Computed values

melt-quenched amorphous InGaZnO4 (quench rate 3 K/ps), In atom (bonded to 6 O; 3.19 Å from the defect) at interstitial H (charge -1; as a hydroxyl; nearest metals Ga at 2.4 Å, In at 2.5 Å, In at 2.8 Å, In at 3.2 Å and Zn at 3.3 Å) by LAK on r2SCAN geometries (remark: such values missed their lab check, which had only other elements; a learned potential made the glass; it may ionize in a larger cell; metals trap two of the electrons, and in HSE06 such forms are almost never as stable as charge +1; includes a lasting rearrangement of the glass; the sign means little, as η is near 1) -> quadrupole coupling constant C_Q of ¹¹⁵In -123 MHz